Simulation summary

Calculations on hexagonal CuAl₂Si (P6₃/mmc, hexagonal) with r²SCAN yield a DOS within ~0.2 eV of EF of 0.408 states/eV per atom.